Calculated properties

When a Ta atom (bonded to 4 N, and to Si of the surface) of intact adsorbed Ta(NtBu)(NEt2)3 on bare Si(100) p(2×2) surface with tilted dimers (coverage 0.42 per nm²) is calculated with r²SCAN on r²SCAN+rVV10 geometries (remark: at best metastable, as a reacted form is lower; less sure, as electrons probably drifted into a level that the hole pulls down), the Bader charge of Ta (with the core hole, counting its charge) is 1.89 e and the adsorbate's gain of Bader electrons with the core hole (which overstates the charge transfer) is 0.56.
We ran ωB97M-V//r²SCAN+rVV10 with a CCSD(T) cluster correction on the ligand transfer F* + Ga(CH3)3 → CH3* + GaF(CH3)2, which hands CH3 to a top Si atom (originally bonded to 3 O and 1 F) on a-SiO2 surface, F surface density 4.1 nm⁻² (1.45 nm² cell) (remark: r2SCAN+rVV10 missed its lab check on barriers; one patch of a glass that a learned potential made; the surface is metastable, as it has a lower form) and found that its activation barrier (from the adsorbed state) is 1.54 eV, its transition-state energy (relative to the separated reactants) is 0.92 eV, its reverse barrier (from the adsorbed products) is 1.33 eV and its overall barrier (largest rise from any state to a later one, desorption included) is 1.54 eV.
When the aqueous cleavage of the Si-N bond of SiF3-NHCH3 (a cluster model of SiCN) by acid hydrolysis with H3O⁺ (3 further explicit waters, etchant at 1 mol/L, associative path) is calculated with ωB97M-V/C-PCM//B3LYP-D4 (remark: this method missed its lab check; probably too high, as the hydronium must stay beside the bond; ωB97M-V's Si-N barriers are far below those from measured etch rates), the Gibbs energy barrier at 25 °C (largest rise from the reactants or any minimum reached first, even off the path) is 69.0 kJ/mol and the log10 of the Eyring rate per bond in s⁻¹ (25 °C, 1 mol/L of etchant) is 0.7.
When the reaction In-O + NH3 → In-NH2 + H-O of one molecule with one In-O bond in InGaZnO4 (amorphous) (at one 2.09 Å bond picked for a low transition state, with the attacked In bonded to 5 O, and the leaving O to 1 Zn and 2 In at angles of 93° and 132° to the bond) is calculated with r²SCAN+rVV10 (remark: barely checked against measurements; a learned potential made the glass; other bonds change too; probably about 0.2 eV too low, to judge by coupled cluster on molecules; the search is unsure in glasses with a metal; includes a lasting rearrangement of the glass; a higher saddle may lie on the way), the transition-state energy (relative to the free gas and the empty glass) is 0.71 eV.
When an O atom (bonded to 1 In, 2 Ga and 1 Zn; 2.72 Å from the defect) at an O vacancy (charge 0; the missing O was bonded to 3 In; nearest metals In at 1.8 Å, In at 2.0 Å, In at 2.5 Å, Zn at 3.4 Å and Ga at 3.5 Å) in amorphous In-Ga-Zn oxide (In:Ga:Zn = 2:3:1) is calculated with HSE06 on r²SCAN geometries (remark: such values missed their lab check; a learned potential made the glass), the quadrupole coupling C_Q of ¹⁷O is 2.14 MHz.
We ran r²SCAN+rVV10 on Mg_4 supported on β-Si3N4 (10-10) with 4.5 NH2 per nm² and 4.5 NH per nm² (unreacted with the surface) (remark: this method missed its lab check; may include a change of the surface itself; the flat form isn't level) and found that its energy of the heaped or upright form less the flat-lying form is -0.18 eV.
We ran HISS on platinum replacing zirconium in monoclinic ZrO2 (net spin 1 μB at charge -1 and 0 μB at charge -2, in a metastable form at charge -2) (remark: one charge is never the lowest (negative U)) and found that its mass-weighted displacement ΔQ between the charge states (-1/-2) is 2.71 amu^½ Å and its largest displacement of an atom between the charge states (-1/-2) is 0.39 Å.
We ran r²SCAN on a free-standing 1.14 nm thick (110) film of Cu (Fm-3m) (9 atomic layers, with 5.5 N atoms/nm² adsorbed in an ordered layer on the top face, 300 K, current along [001]) (remark: not checked against measurements; the adsorbed layer is unstable against desorbing as molecules) and found that its ballistic conductance per width (Fermi level shifted by -0.2 eV) is 8.05 G₀/nm, its ballistic conductance per width (Fermi level shifted by -0.1 eV) is 8.86 G₀/nm, its ballistic conductance per width (Fermi level shifted by +0.1 eV) is 8.88 G₀/nm and its ballistic conductance per width (Fermi level shifted by +0.2 eV) is 9.23 G₀/nm.
When an O atom (neighbours In at 2.14 Å (which has 5 O), In at 2.20 Å (5 O), In at 2.25 Å (4 O), In at 2.40 Å (6 O); 2.35 Å from the defect) at an O vacancy holding one H (charge -1; as H on metal; the missing O was bonded to 2 In and 1 Ga; nearest metals Ga at 1.5 Å, In at 2.0 Å, In at 2.6 Å, In at 3.2 Å and Ga at 3.2 Å) in amorphous indium gallium oxide with an atomic In:Ga ratio of 2:1 is calculated with LAK on r²SCAN geometries (remark: such values missed their lab check; a learned potential made the glass; it may ionize in a larger cell; metals trap two of the electrons, and in HSE06 such forms are almost never as stable as charge +1), the quadrupole coupling C_Q of ¹⁷O is -2.30 MHz and the field-gradient asymmetry η is 0.85.
When selenium replacing oxygen in YAG (Y3Al5O12) (Ia-3d, no. 230) is calculated with G₀W₀@r²SCAN + r²SCAN relaxation energies (remark: an unsure finite-size correction; the carriers may be the host's own; a charge may not be stable; the host's gap may be too narrow; not converged with the cell's size; not checked against measurements), the transition level above valence band (+6/+4) is 0.74 eV.
We ran r²SCAN on Zn migration by the interstitial mechanism in HfB2 (P6/mmm) (remark: not checked against measurements; may not be converged with the cell's size; a lower path may be missing) and found that its solution energy at the highest saddle (against bulk Zn) is 11.99 eV.
When Be-doped polar orthorhombic Hf0.5Zr0.5O2 (Pca2₁) with Be on 3.12% of cation sites and charge-compensating vacancies on 1.56% of O sites ((111) film at +2% biaxial strain, one quasi-random Zr16Hf15BeO63 cell, uniform polarization reversal with oxygen crossing the cation planes, through Pbcm) is calculated with LDA (remark: the same calculation in r2SCAN+rVV10 missed its lab check; real films switch at far lower fields), the intrinsic coercive field from the path's steepest slope (forward) is 16.0 MV/cm and the intrinsic coercive field from the path's steepest slope (backward) is 15.5 MV/cm.
We ran ωB97M(2) with measured sublimation enthalpies on the reaction W((CH3)3CN)2(N(CH3)2)2(g) → W(s) + 2 CH3C(CH2)CH3(g) + 2 CH3NCH2(g) + 2 H2(g) + N2(g) (remark: the same calculation in ωB97M-V missed its lab check) and found that its reaction enthalpy at 298 K is 3.81 eV.
When the elementary step MoI4(ads) + SiH3(ads) → MoI3(ads) + SiH3I(ads) on Mo/Si-terminated tetragonal MoSi2(110) is calculated with optB88-vdW//rev-vdW-DF2 (remark: the same calculation in rev-vdW-DF2 missed its lab check), the activation barrier from the separately adsorbed reactants is 0.52 eV.
We ran RPBE on r²SCAN geometries on bismuth diffusion by exchange with a vacancy in CoSi2 (Fm-3m, no. 225) (on Si's site, paired with a vacancy of Si) (remark: not checked against measurements; the host rearranges differently round the pair and the lone vacancy) and found that its solute-vacancy binding energy (positive if they attract) is 1.28 eV.
When the helium interstitial in TiAl (P4/mmm, no. 123) (most stable site, He taken from He gas) is calculated with RPBE on rescaled r²SCAN geometries (remark: not checked against measurements; run without spin, though r2SCAN would give the crystal moments), the solution energy (without zero-point energy) is 3.54 eV and the solution energy (with zero-point energy from r2SCAN) is 3.66 eV.